Crystal	Symmetry	Case	experiment	Theory	Remark	Result
ZnTe	P63/mmc	at 4 GPa	ZnTe (zincblende, F-43m) at ambient pressure: refractive index = 2.8 (at 1030 nm)	revTPSS	-	reflectance at 589 nm 32.80 %; refractive index at 589 nm 3.645; extinction coefficient at 589 nm 0.346; refractive index at 193 nm 1.501; extinction coefficient at 193 nm 2.181
TaNb₄VC₃	Cm	-	-	revTPSS	-	density of states within about 0.2 eV of the Fermi level 0.412 states/eV per atom
phi-AgIn2	I4/mcm	+1.5% uniaxial strain along [001], other dimensions held	-	DFT (LDA)	doubtful: the k-mesh, or the interpolation on it, may be too coarse	energy relative to the unstrained cell 1.230 meV/atom; uniaxial stress, positive in tension 1.481 GPa
VCu₈	I4/mmm	uniaxially strained by +4.5% along [001], zero transverse strain	-	DFT-PBEsol	not the ground state	magnetic moment 0.27 μB/atom
Cr₃Cu	Cmmm	-	-	DFT-PBEsol	-	bulk modulus 244 GPa
Sc2C3N6	R-3c	at 10 GPa	-	DFT-HSE06	-	change in volume -12.15 %
CaS2C2O6H6	R-3	on the lattice of CaS2C2O6F6	-	SOGGA	doubtful	hole mass (harmonic mean over directions) 5.235 m_e
wurtzite zinc monoxide	-	-	hole mass = 0.59 m_e (wurtzite)	TASK	-	hole mass (harmonic mean over directions) 0.790 m_e
LaFe2Ga	P63/mmc	spins alternating (11-20) planes	-	DFT-HSE06	doubtful: it includes the strain energy of another functional's geometry	energy relative to the ferromagnetic start 265.3 meV per Fe atom
MnAlO₃	R3̄	-	-	DFT-HSE06	not the ground state	magnetic moment 0.80 μB/atom
YPt₅As	P4/mmm	-	-	DFT-r2SCAN	-	density of states within about 0.2 eV of the Fermi level 0.274 states/eV per atom; shear modulus (Hill average) 60.45 GPa; Young's modulus (Hill average) 164.1 GPa; elastic constant C11 261.3 GPa; elastic constant C12 178.9 GPa; elastic constant C13 139.7 GPa
La₂Pd₂Tl	P4/mbm	external pressure of 1.5 GPa	-	MACE-MPA-0 (machine-learned potential)	-	volume 24.9 Å³/atom
Ni₅PbAs	P4/mmm	-	-	DFT-PBEsol	-	density of states within about 0.2 eV of the Fermi level 0.655 states/eV per atom; shear modulus (Hill average) 44.88 GPa; Young's modulus (Hill average) 123.9 GPa; elastic constant C11 230.9 GPa; elastic constant C12 140.4 GPa; elastic constant C13 147.2 GPa
Sn₄C₂AsSe	P6̄m2	-	-	MACE-MPA-0 (machine-learned potential)	-	bulk modulus 95 GPa
AuPb₄P₂	C2/m	-	-	rev-vdW-DF2	-	density of states within about 0.2 eV of the Fermi level 0.362 states/eV per atom
MgSc₂SnO₆	P6̄m2	-	-	DFT-PBEsol	-	volume 11.9 Å³/atom
ThSnTe₃	P2₁/m	-	-	DFT-r2SCAN	-	lattice constant a 8.797 Å; lattice constant b 4.399 Å; lattice constant c 9.639 Å; density 7.009 g/cm³; mean distance to the nearest neighbour 3.089 Å; β of the conventional cell 111.3 °
Zr₂SOH₂Br₂	Pm	-	-	rev-vdW-DF2	without LO-TO splitting	highest zone-center phonon 1560 cm-1
Sr₆Al₂O	Fm3̄m	-	-	MACE-MPA-0 (machine-learned potential)	without LO-TO splitting	highest zone-center phonon 217 cm-1
Pd₂PtCd₂S₈	C2/m	-	-	SG4	doubtful	hole mass (harmonic mean over directions) 2.394 m_e
Sr₂Cu₂O₅	Pbam	-	-	HSEsol	-	volume 11.9 Å³/atom
Co₃CuIn₄	P3m1	-	-	DFT (LDA)	doubtful: it includes the strain energy of another functional's geometry	formation energy 0.44 eV/atom
CuFeS2	P-4m2	-	CuFeS2 (tetragonal, I-42d): formation enthalpy = -190.4 kJ/mol (298 K)	DFT (LDA)	doubtful	formation energy -0.42 eV/atom
FeNi₅	P4/mmm	-	-	HSEsol	-	calculated band gap 0.00 eV